Calculated properties

DFT-r2SCAN run on CaAu₂Ge₂ (#139) finished: highest vibration at Γ, without the longitudinal shift = 246 cm⁻¹, lowest optical vibration = 11 cm⁻¹, frequency of Ca in step with its own copies = 126 cm⁻¹
r2SCANh run on NaZn4N3 (R-3m) finished: calculated band gap = 0.52 eV
DFT-r2SCAN run on MgTi3N4 (R-3m) finished: density = 4.84 g/cm³, energy above competing phases = 6 meV/atom, cohesive energy = 6.13 eV/atom, states at Fermi level = 0.28 per eV per atom
PBEsol+DMFT at 600 K with a fixed double counting run on Mn₃B₄ (#71), double counting: fixed, kelvin: 600 finished: magnetic ions' share of the states at the poorer edge of the gap by DMFT, taken as 0 if there is no gap or a wide band sets it = 0.0 %
r2SCAN+D4, for the best-conducting or the mean polarisation run on ZrGeTe (#129) finished: energy of the lowest plasmon for the best-conducting or the mean polarisation = 17.83 eV
DFT-r2SCAN run on Li4OsH6 (R-3c) finished: net moment = 0.00 μB per atom
PBE0 run on BaCa(CO3)2 (P21/m) finished: band gap by PBE0 = 7.50 eV
PET-MAD, harmonic (on a structure that the potential relaxed and DFT didn't) run on GaAlN₂ (#31) finished: lowest optical phonon at Γ (negative if imaginary) by a learned potential = 169 cm⁻¹, highest phonon at Γ without the LO shift by a learned potential = 745 cm⁻¹, lowest phonon among the waves that double the cell (negative if imaginary) by a learned potential = 89 cm⁻¹, most imaginary phonon (negative, or 0 if there is none) by a learned potential = 0 cm⁻¹, top of the phonon spectrum by a learned potential = 816 cm⁻¹, mean phonon frequency by a learned potential = 473 cm⁻¹
DFT-HSE06 run on Na₂TaNbO₆ (#146) finished: calculated least direct gap = 4.27 eV
DFT-r2SCAN run on KGaCl₄ (#52) finished: energy of formation = -1.74 eV per atom
DFT-r2SCAN run on Li₂Ba₂CeO₅ (#12) finished: net moment = 0.00 μB per atom
DFT-r2SCAN run on Li₂Sr₂Hg (#139) finished: density = 4.06 g/cm³, energy above competing phases = 8 meV/atom, cohesive energy = 1.68 eV/atom, states at Fermi level = 0.76 per eV per atom
r2SCAN with independent particles and r2SCAN's gap, at long wavelengths run on NaCa₂BiH₂ (#63) finished: long-wave birefringence by independent particles = 0.157, long-wave refractive index by independent particles = 2.74
DFT-r2SCAN run on K2ZnOS (Fmmm) finished: volume = 24.8 Å³ per atom
an independent-particle absorption spectrum (r2SCAN+D4, shifted to HSE06's gap) run on NbOCl₂ (#5) finished: electronic permittivity by independent particles = 5.04, long-wave birefringence by independent particles = 0.484, long-wave refractive index by independent particles = 2.24, calculated height of the onset of absorption above the band gap = 0.19 eV
DFT-r2SCAN run on NaMgCd₃P₃ (#8) finished: hole mass in the heaviest direction = 4.58 mₑ, holes' distance to the next band at their edge = 0.20 eV, electrons' least distance to the next band, among the states near their edge = 1.46 eV, holes' least distance to the next band, among the states near their edge = 0.14 eV, mean mass of the heavier carrier = 0.35 mₑ
DFT-HSE06 run on Ag2SeO3 (Cm) finished: calculated least direct gap = 3.72 eV
r2SCAN+rVV10 run on GeBrCl (#62) finished: lowest optical vibration = 16 cm⁻¹, highest vibration at Γ, with the longitudinal shift = 270 cm⁻¹
r2SCAN+rVV10 run on Pb3LaTe4 (Pm-3m) finished: density = 7.60 g/cm³, energy above competing phases = 109 meV/atom, cohesive energy = 3.73 eV/atom, states at Fermi level = 0.73 per eV per atom
DFT-HSE06 run on BaHgOTe (Cmc21) finished: calculated band gap = 1.45 eV
DFT-r2SCAN run on BaHg₃ (#194) finished: plasma energy in r2SCAN = 4.15 eV, resistivity at 300 K of a square wire 8 nm wide in r2SCAN = 58.0 μΩ cm, phonon-limited resistivity at 77 K by Ziman's formula in r2SCAN = 17.07 μΩ cm, rise of the phonon-limited resistivity with temperature at 300 K in r2SCAN = 0.34 % per K, Drude lifetime of the electrons at 300 K in r2SCAN = 4.1 fs, ratio of the highest to the lowest resistivity by direction = 1.92
PBEsol with the coupling to phonons run on SrIrSi (#198) finished: Sommerfeld coefficient γ = 16.98 mJ/(mol K²)
DFT-r2SCAN run on orthorhombic BeSiN₂ finished: density = 3.24 g/cm³, energy above competing phases = -143 meV/atom, cohesive energy = 5.91 eV/atom [measured: density 3.24 g/cm³ (298 K, X-ray)]
linear response in r2SCAN run on Zr2ReTc3 (R-3m) finished: electron-phonon coupling λ = 1.73